Task: estimate the LDA result for zinc- and silicon-codoped wurtzite AlN, with 8.33% and 8.33% of cation sites occupied, respectively ((0001) film at +2% biaxial strain, one quasi-random Al40Zn4Si4N48 cell, lowest unconstrained path found for polarization reversal in 48 formula units) (remark: not checked against measurements).
Answer: transition-state energy for polarization switching, relative to the initial polar state 82.8 meV per formula unit

Task: estimate the LAK result for interstitial O in a stack of orthorhombic Hf0.5Zr0.5O2 between TiN(111) electrodes (1.4 Å from the electrode's outer plane at interface 1, 6.3×10¹³ per cm²) (remark: one site in one model; not checked against measurements).
Answer: defect formation energy, EF set by the metal electrode, μ from the total energy of the O2 molecule -5.84 eV

Q: What does harmonic transition-state theory on rev-vdW-DF2 give for the reaction SiI2OCH(CH3)2* → SiIOCH(CH3)2* + I* on Si-terminated C54-TiSi2(111) (remark: this method missed its lab check on barriers)?
A: The log10(k1/s⁻¹), forward step, T = 200 °C is 11.2, the log10(k1/s⁻¹), forward step, T = 300 °C is 11.5, the log10(k1/s⁻¹), forward step, T = 400 °C is 11.7 and the log10 of the backward rate constant in site⁻¹ s⁻¹ at 300 °C and unit coverages is 10.5.

Task: estimate the PBEsol on r2SCAN+rVV10 geometries result for anatase TiO2 co-doped with 1 Sr and 2 Ta on Ti sites per 8 formula units (lowest arrangement found, stress-free, space group P1, the ideal anatase cell's axes a ≤ b) (remark: this method missed its lab check).
Answer: electronic dielectric constant along a 5.69, high-frequency dielectric constant along b 5.70 and clamped-ion dielectric constant in the c direction 5.27

Q: What does HSE06 give for tin at a substitutional site (Sn_Si) in Si-I (neutral)?
A: The isotropic on-site force constant of Sn is 13.1 eV/Å².

Q: What does r2SCAN+rVV10 give for Sr-doped ferroelectric HfO2 (Pca21, 6.25% cation substitution, 3.12% of O sites vacant for charge compensation) with dopants filling adjacent (001) cation planes one after another (stress-free, Hf30Sr2O62 cell, single domain, axis 1 the long one and 3 along the polarization as counted from fluorite) (remark: not checked against measurements)?
A: The second-order elastic constant C44 is 85 GPa, the second-order elastic constant C55 is 79 GPa and the second-order elastic constant C66 is 111 GPa.

Q: What does PBE0-D3(BJ)//ωB97X-D3(BJ) give for the dissociative attachment process e + OAc → O + CH3CO⁻ in the gas phase (parent molecule: the neutral radical of the acetato ligand) (remark: not checked against measurements)?
A: The 0 K thermochemical threshold energy is 4.24 eV.

Task: estimate the r2SCAN+rVV10 result for a C atom (bonded to 2 H, C and I) of intact adsorbed EtI on bare Ru(0001) (coverage 0.99 per nm²) (remark: at best metastable, as a reacted form is lower).
Answer: d(C–H) 1.09 Å, d_C-C 1.50 Å, d(C–I) 2.26 Å and Δz above the uppermost heavy atom of the adsorbate-free surface 3.4 Å

Q: What does PBEsol ΔSCF on r2SCAN+rVV10 geometries give for a surface Co atom (bonded to 9 Co, and to F of the adsorbate; 0.2 Å above the adsorbate-free surface's top heavy atom; one of 6 alike) beside reacted MoF6 (split into F5Mo (on Co) and F (on Co)) on bare Co(0001) (coverage 1.19 per nm²) (remark: its lab check passed, but had no case like this; other products may be lower; about the mean of a spin-split line)?
A: The EB(Co 2p3/2) − EB(substrate Co 2p3/2) is -0.23 eV.

Task: estimate the LAK with a full core hole on r2SCAN geometries result for an O atom (neighbours Zn at 1.89 Å (which has 4 O), In at 2.06 Å (5 O), In at 2.14 Å (5 O), In at 2.52 Å (6 O); 3.4 Å from the defect) at an O vacancy (charge 0; the missing O was bonded to 2 In, 1 Ga and 1 Zn; nearest metals In at 1.5 Å, In at 1.7 Å, Ga at 2.3 Å, Zn at 2.9 Å and Ga at 3.4 Å) in amorphous mixed oxide of indium, gallium and zinc in the atomic proportions 3:1:2 (1 eV broadening, energy scale calibrated to ZnO's measured peak) (remark: not checked against measurements; a learned potential made the glass; includes a lasting rearrangement of the glass).
Answer: O K-edge absorption cross section at the 1st of 4 peaks 0.91 Mb, O K-edge XANES peak height (absolute cross section, 2nd of 4 peaks) 0.74 Mb, O K-edge absorption cross section at the 3rd of 4 peaks 0.56 Mb and absolute height of the 4th of 4 oxygen K-edge XAS peaks 0.48 Mb

Q: What does RPBE//r2SCAN+rVV10 give for the reaction SiH2Cl2(g) → SiHCl2* + H* (dissociative adsorption) at the two atoms of one dimer (bare Ge and bare Ge) on clean Ge(001)-(2×1) under −3.0% biaxial strain (2.41 nm² cell) (remark: not checked against measurements)?
A: The binding energy before reaction (negative if bound) is 0.24 eV and the reaction energy relative to the separated reactants is -0.70 eV.

Task: estimate the ωB97X-D3(BJ) result for the gas-phase ligand exchange SiBr4 + Si2H6 → SiHBr3 + SiH3SiH2Br.
Answer: length of the reacting Si–Br bond in the first reactant 2.18 Å, Mayer bond index for the Si-Br bond that reacts in the first reactant 1.26, Si partial charge in the first reactant (Hirshfeld scheme) 0.25 e, separation between the Si and H atoms of the second reactant's reacting bond 1.49 Å, Si-H Mayer BO (reacting bond, reactant 2) 0.95 and Hirshfeld atomic charge of Si at the reaction center in reactant 2 0.2 e

Task: estimate the r2SCAN-D4//ωB97X-D3(BJ) result for the protonolysis reaction TiI4(g) + CH3OH(g) → Ti(CH3O)I3(g) + HI(g) (remark: the same calculation in ωB97M-V missed its lab check on transition metals' reaction enthalpies).
Answer: enthalpy change from reactants to products at 298 K -29.1 kJ/mol

Task: estimate the RPBE result for interstitial N at the metastable form of the coincidence interface of C54 TiSi2(001) with N-terminated TiN(111) (one solute atom per 1.38 nm², matched at 7:19 surface cells, rotated by 4.2°, TiN strained by -3.1% and -3.6%, with a the shortest axis and c the longest) (remark: not checked against measurements; an idealized interface, with no sites tried inside the TiN; the clean interface may be only metastable).
Answer: E_seg,min (bulk interstitial reference in TiSi2, negative = bound) -1.59 eV

Q: What does r2SCAN ΔSCF on HSE06 geometries give for an O atom (bonded to 2 Si at 1.61 to 1.68 Å with an angle of 134°; 3.3 Å from the defect's centre; 0.8 Å into the amorphous SiO2 from the interface) at a Si dangling bond (backed by three Si) (charge -1; 0.6 Å into the Si from the interface) in a stack of (001)Si/SiO2 structure (model no. 3) (remark: atoms' shifts narrowly missed their lab check; one small model of the interface)?
A: The O 1s CLS vs. mean BE inside defect-free a-SiO2 is -1.68 eV.

Task: estimate the rev-vdW-DF2 on r2SCAN+rVV10 geometries result for single Ga adatom on a free-standing pristine 1T-HfS2 monolayer (remark: the same calculation in r2SCAN+rVV10 missed its lab check).
Answer: binding energy at the most stable site, relative to the free atom (positive = bound) 2.31 eV

Task: estimate the r2SCAN-D4//ωB97X-D3(BJ) result for the gas-phase ion-pair formation e⁻ + Nb(NtBu)(NEt2)2 → Nb(NEt2)2⁺ (rearranged) + NtBu⁻ + e⁻ (remark: not checked against measurements).
Answer: 0 K thermochemical threshold energy 10.32 eV

Task: estimate the B3LYP-D4/C-PCM result for the fourth transition state in the aqueous cleavage of the Si-N bond of Si(NH2)2(OH)-N(SiH3)2 (a cluster model of silicon nitride) by acid hydrolysis with H3O⁺ (3 further explicit waters, etchant at 1 mol/L, associative path; at this point: 3 H transfers).
Answer: Si-N bond distance (bond to the leaving group) 1.903 Å and magnitude of the imaginary vibrational frequency 480 cm^-1

Task: estimate the r2SCAN+rVV10 with HSE06 band edges result for Y on In's site in zinc-blende InAs [F-43m] (remark: this method missed its lab check).
Answer: single stable charge state of the dopant 0.00 e

Q: What does binary-encounter-Bethe (BEB) theory on Hartree-Fock orbitals with an ωB97M-V threshold give for gaseous Sb(OEt)2 (name: diethoxoantimony) (remark: not checked against measurements)?
A: The σ_max (total electron-impact ionization) is 17.5 Å² and the electron energy at the peak of the ionisation cross section is 77 eV.

Q: What does GGA-PBEsol give for Ru substituting for Ir at the Σ3 (112)[1-10] symmetric tilt grain boundary in CsCl-type IrAl (one solute atom per 0.88 nm²) (remark: not checked against measurements)?
A: The lowest segregation energy, referenced to a substitutional site in bulk IrAl (negative values favour segregation) is 0.17 eV.

Task: estimate the HSE06 result for ZnO in the B4 (wurtzite) structure (stress-free, single domain).
Answer: second-order elastic constant C11 213 GPa, second-order elastic constant C12 121 GPa, second-order elastic constant C13 105 GPa, second-order elastic constant C33 219 GPa and second-order elastic constant C44 43 GPa

Q: What does HSE06 give for a pair made of arsenic on the silicon site and a vacancy on the carbon sublattice (As_Si–V_C) in 4H-SiC (on the hexagonal site of C and the hexagonal site of Si, net spin 1 μB at charge +2 and 0 μB at charge +1) (remark: such values missed their lab check)?
A: The energy released on relaxing charge state +2 from the equilibrium geometry of charge state +1 to its own is 0.45 eV, the HR factor, q = +2, starting at the q = +1 geometry is 10, the effective vibrational energy ħΩ of the charge +2 state along the +2/+1 configuration coordinate is 38 meV, the energy released on relaxing charge state +1 from the equilibrium geometry of charge state +2 to its own is 0.44 eV, the HR factor, q = +1, starting at the q = +2 geometry is 9.7 and the effective vibrational energy ħΩ of the charge +1 state along the +2/+1 configuration coordinate is 40 meV.

Q: What does B2GP-PLYP-D3(BJ)//ωB97X-D3(BJ) give for the gas-phase ion-pair formation e⁻ + Ir(CO)(PMe3) → Ir(CO)⁻ + PMe3⁺ + e⁻ (remark: not checked against measurements; includes a large, rough spin-orbit shift)?
A: The 0 K thermochemical threshold energy is 8.71 eV.

Task: estimate the r2SCAN+rVV10 on rev-vdW-DF2 geometries result for an ordered monolayer of the phosphonic acid C12H24F3O3P (R-PO(OH)2 → RPO3H* + ½ H2, R = 12,12,12-trifluorododecyl) on W(110) (clean surface) (remark: not checked against measurements; a small difference, which magnifies errors).
Answer: differential reaction energy per molecule from 3.54 to 4.04 molecules/nm² (negative = favorable) -4.3 eV and differential reaction energy per molecule from 4.04 to 4.72 molecules/nm² (negative = favorable) -5.3 eV

Task: estimate the ωB97M-V/SMD//B3LYP-D4 result for the aqueous cleavage of the Ge-H bond of GeH2(GeH3)-H (a cluster model of germanium) by HF (3 further explicit waters, etchant at 1 mol/L, direct path with no adduct) (remark: this method missed its lab check; ωB97M-V's barriers for Ge and SiGe are far above those from measured etch rates).
Answer: maximum Gibbs energy rise from the reactants or any minimum to a later transition state at 25 °C 145.2 kJ/mol, log10 of the Eyring rate constant per bond (s⁻¹) at 25 °C and 1 M etchant -12.6 and per-bond log_10(k_TST/L mol⁻¹ s⁻¹) at 25 °C in the dilute limit -12.6

Q: What does r²SCAN give for an O atom (bonded to 4 In; 2.64 Å from the defect) at an O vacancy holding two H (charge 0; as two H on metals; the missing O was bonded to 2 In and 1 Zn; nearest metals In at 2.0 Å, Zn at 2.3 Å, In at 2.4 Å, Ga at 2.8 Å and Ga at 3.4 Å) in amorphous In-Ga-Zn oxide (In:Ga:Zn = 3:2:1) (remark: not checked against measurements; a learned potential made the glass; with the core hole its sign may differ)?
A: The O 1s XPS binding energy shift (initial-state approximation) referenced to the mean of all O sites in the defect-free film is 0.34 eV and the initial-state oxygen 1s core-electron binding energy minus that of the same atom without the defect is -0.18 eV.

Task: estimate the rev-vdW-DF2//r2SCAN+rVV10 result for SF6 on a fluorinated β-Ga2O3(010) slab with 2.9 terminal and 8.7 bridging F per square nanometre (coverage 0.73 per nm², intact) (remark: not checked against measurements; the surface is metastable, as it has a lower form).
Answer: Ead (negative values indicate attraction to the surface) -0.27 eV

Task: estimate the HSE06 on r2SCAN geometries result for a Zn atom (bonded to 6 O; 3.34 Å from the defect) at an O vacancy (charge +2; the missing O was bonded to 2 In and 2 Ga; nearest metals Ga at 2.2 Å, In at 2.3 Å, Ga at 2.3 Å, In at 2.7 Å and Zn at 3.0 Å) in amorphous InGaZnO4 (remark: such values missed their lab check; a learned potential made the glass; includes a lasting rearrangement of the glass).
Answer: ⁶⁷Zn NQCC (C_Q) -12.8 MHz

Q: What does LAK + Landauer transport give for the bcc-W(110)/Cl/fcc-Cu(111) heterostructure with chlorine at an areal density of 7 atoms/nm² (listed from the bottom up, matched at 14:18 surface cells, strained by up to 1.3%, each crystal's close-packed rows turned from the last one's by 6°) (remark: the same calculation in r2SCAN missed its lab check on sharp joins of pure metals; an idealized interface)?
A: The areal resistance is 3.39 fΩ m², the average electron reflection coefficient, incident from the bottom W is 68.7 %, the electron reflection coefficient R (mean), top Cu side incidence is 80.3 % and the specific Landauer conductance (per unit area) is 0.2195 ×10¹⁵ S/m².

Q: What does r2SCAN with HSE06 band edges + a hydrogenic model with r2SCAN's band mass give for interstitial carbon (C_i) in wurtzite InN (remark: an unsure finite-size correction; a lower state may be missing; this method missed its lab check)?
A: The (+4/+3) level relative to the valence band maximum is 0.59 eV, the (+4/+3) level's depth below the conduction band minimum is 0.09 eV, the (+3/+2) level relative to the valence band maximum is 0.63 eV, the (+3/+2) level's depth below the conduction band minimum is 0.05 eV, the (+2/+1) level relative to the valence band maximum is 0.66 eV and the (+2/+1) level's depth below the conduction band minimum is 0.02 eV.

Q: What does harmonic transition-state theory on rev-vdW-DF2 give for the reaction BOC(CF3)(CHC(CF3)(O))* → hfac* + B* on Rh(211) (hfac: hexafluoroacetylacetonate) (remark: this method missed its lab check on barriers; the barrier may be too low, as DFT didn't follow the whole path)?
A: The log10(k1/s⁻¹), forward step, T = 200 °C is -1.8, the log10(k1/s⁻¹), forward step, T = 300 °C is 0.9, the log10(k1/s⁻¹), forward step, T = 400 °C is 2.8 and the log10 of the backward rate constant in site⁻¹ s⁻¹ at 300 °C and unit coverages is 5.5.